SrCa<sub>2</sub>(PO<sub>4</sub>)<sub>2</sub> (space group R-3m) | r2SCAN | hole mass (in the ab plane): 4.3 m_e | hole mass (along c): 2.2 m_e
RaBi<sub>2</sub>O<sub>6</sub> (space group P-31m) | r2SCAN | hole mass (in the ab plane): 3.4 m_e | hole mass (along c): 2.7 m_e
RaCoP<sub>2</sub>O<sub>7</sub> (space group P-1) | r2SCAN+U | hole mass (at 6° from c): 43 m_e
Ba2CeF8 (space group C2/m) | r2SCAN | hole mass (along b): 9.2 m_e
SmH3 (space group P-3c1) | r2SCAN | hole mass (in the ab plane): 0.37 m_e | hole mass (along c): 0.31 m_e
CsCoRe<sub>2</sub>O<sub>8</sub> (space group C2/m) | r2SCAN+U | hole mass (along b): 2.8 m_e | hole mass (along a): 3.4 m_e
C16H8Cl2N2O2S2 (space group P-1) | r2SCAN+rVV10 | hole mass (at 16° from a): 1.1 m_e | hole mass (at 8° from [1−11]): 5.1 m_e | hole mass (at 25° from [111]): 32 m_e
Ba4Mn3CmO12 (space group C2/m) | r2SCAN+U | hole mass (along b): 1.8 m_e | hole mass (at 11° from c): 8.8 m_e | hole mass (at 11° from the normal to the bc plane): 32 m_e
MnTe2O5 (space group Pbcn) | r2SCAN+U | hole mass (along a): 1.8 m_e | hole mass (along c): 2.1 m_e
LiNpMo<sub>2</sub>O<sub>8</sub> (space group C2) | r2SCAN | hole mass (at 2° from a): 8.0 m_e | hole mass (along b): 14 m_e | hole mass (at 2° from the normal to the ab plane): 32 m_e
BiTa<sub>3</sub>O<sub>9</sub> (space group P2<sub>1</sub>/m) | r2SCAN | hole mass (along b): 1.7 m_e | hole mass (at 21° from [10−1]): 2.2 m_e | hole mass (at 3° from [101]): 3.1 m_e
K4La3YS8 (space group R-3m) | r2SCAN+rVV10 | hole mass (in the ab plane): 1.0 m_e | hole mass (along c): 3.7 m_e
SrCr(AsO<sub>4</sub>)<sub>2</sub> (space group C2/m) | r2SCAN+U | hole mass (at 15° from the normal to the bc plane): 3.4 m_e | hole mass (along b): 6.2 m_e | hole mass (at 15° from c): 9.2 m_e
Rb<sub>2</sub>NbF<sub>6</sub> (space group P-3m1) | r2SCAN | hole mass (in the ab plane): 44 m_e
Ba2CuWO6 (space group C2/m) | r2SCAN | hole mass (at 19° from the normal to the bc plane): 1.6 m_e | hole mass (at 19° from c): 6.5 m_e | hole mass (along b): 9.2 m_e
C<sub>16</sub>H<sub>10</sub>N<sub>4</sub> (space group P-1) | r2SCAN+rVV10 | hole mass (at 6° from a): 1.6 m_e | hole mass (at 9° from b): 13 m_e | hole mass (at 5° from the normal to the ab plane): 33 m_e
Ca<sub>4</sub>CeN<sub>4</sub> (space group C2/m) | r2SCAN | hole mass (along b): 0.69 m_e | hole mass (at 4° from [10−1]): 3.0 m_e | hole mass (at 21° from the normal to the ab plane): 6.9 m_e
C<sub>3</sub>H<sub>6</sub>ClNO (space group P2<sub>1</sub>/c) | r2SCAN+rVV10 | hole mass (at 2° from [101]): 5.7 m_e | hole mass (along b): 7.6 m_e | hole mass (at 21° from [10−1]): 22 m_e
CaCdMnF<sub>6</sub> (space group P4<sub>2</sub>nm) | r2SCAN+U | hole mass (in the ab plane): 4.3 m_e
BaCa<sub>2</sub>Se<sub>3</sub> (space group P-3m1) | r2SCAN+rVV10 | hole mass (in the ab plane): 0.85 m_e | hole mass (along c): 0.55 m_e
NaBaPdF<sub>6</sub> (space group C2) | r2SCAN | hole mass (at 21° from [10−1]): 12 m_e | hole mass (along b): 22 m_e
palladium phosphide sulfide (space group Pbcn) | r2SCAN+rVV10 | hole mass (along a): 0.98 m_e | hole mass (along b): 4.5 m_e | hole mass (along c): 4.5 m_e
PbSn<sub>2</sub>GeTe<sub>4</sub> (space group P2/m) | r2SCAN+rVV10 | hole mass (along b): 0.051 m_e | hole mass (at 10° from c): 0.061 m_e | hole mass (at 10° from the normal to the bc plane): 0.067 m_e
CsAuUTe<sub>3</sub> (space group Cmcm) | r2SCAN+rVV10 | hole mass (along c): 2.6 m_e | hole mass (along a): 4.4 m_e
SrEu(CN<sub>2</sub>)Br<sub>2</sub> (space group Cm) | r2SCAN | hole mass (along a): 26 m_e | hole mass (along b): 45 m_e
NiFe<sub>5</sub>(PO<sub>4</sub>)<sub>6</sub> (space group P1) | r2SCAN+U | hole mass (at 8° from [10−1]): 11 m_e | hole mass (at 8° from the normal to the ac plane): 14 m_e | hole mass (at 10° from [101]): 25 m_e
BaTmPuO<sub>6</sub> (space group P-31c) | r2SCAN | hole mass (in the ab plane): 6.0 m_e | hole mass (along c): 2.2 m_e
niobium oxytrichloride (space group P4<sub>2</sub>/mnm) | r2SCAN+rVV10 | hole mass (in the ab plane): 10 m_e | hole mass (along c): 1.4 m_e
tungsten oxytetrafluoride (space group I4) | r2SCAN+rVV10 | hole mass (along c): 2.3 m_e
AuAlS<sub>2</sub> (space group Pccm) | r2SCAN+rVV10 | hole mass (along c): 0.13 m_e | hole mass (along b): 0.79 m_e | hole mass (along a): 2.6 m_e
C<sub>10</sub>H<sub>18</sub>N<sub>2</sub>O<sub>8</sub>Zn (space group P2<sub>1</sub>/c) | r2SCAN+rVV10 | hole mass (along c): 1.4 m_e | hole mass (along b): 2.0 m_e
C<sub>23</sub>H<sub>22</sub>BrN<sub>3</sub>O<sub>3</sub> (space group P1) | r2SCAN+rVV10 | hole mass (at 8° from a): 8.5 m_e | hole mass (at 12° from [01−1]): 23 m_e